DFT results

Formula & Case & Functional & Remark & Si-29 contact hyperfine constant [MHz] & Anisotropic part b of the silicon-29 hyperfine interaction (where A∥ = a + 2b) [MHz] \\
\hline
silicon & substitutional palladium (PdSi), charge +1, spin 1/2, about C3v symmetry, nucleus: Si with 3 Si at 2.34 Å and 1 Pd at 2.40 Å, with the most spin & r2SCAN on HSE06 geometries & the isotropic part lacks core polarization & -98.8 & -34.1 \\
beta-silicon nitride & interstitial carbon atom (C$_{i}$), charge -1, spin 1/2, about Cs symmetry, nucleus: Si with 3 N at 1.72 to 1.74 Å and 1 C at 1.85 Å, 2.52 Å from the atom with the most spin, mean of 2 alike & r2SCAN on HSE06 geometries & the isotropic part lacks core polarization & -103 & -5.09 \\
zinc-blende Si$_{0.5}$Ge$_{0.5}$ & vacant silicon site neighboring a boron dopant on a silicon site (VSi–BSi), an ordered alloy, charge 0, spin 1/2, about Cs symmetry, nucleus: Si with 4 Ge at 2.39 to 2.44 Å, 5.91 Å from the atom with the most spin, mean of 2 alike & r2SCAN on HSE06 geometries & the isotropic part lacks core polarization & -19.5 & -4.36 \\
4H-silicon carbide & boron dopant on a carbon site neighboring a boron dopant on a carbon site (BC–BC), 4H polytype, charge -1, spin 1/2, on the quasi-cubic site of C and the quasi-cubic site of C, about Cs symmetry, nucleus: Si with 3 C at 1.89 to 1.90 Å and 1 B at 1.92 Å, 1.92 Å from the atom with the most spin, mean of 2 alike & PBEsol on HSE06 geometries & the isotropic part lacks core polarization & 9.55 & 0.22 \\